triclinic As₄CdGeSnZn [P1, No. 1]
functional: DFT-r2SCAN
formation energy: -0.20 eV/atom

monoclinic Hf₃S₉TeZr₂ [Cm, No. 8], 2D slab, 1 layer
functional: TM
remark: doubtful: it includes the strain energy of another functional's geometry
formation energy: -1.55 eV/atom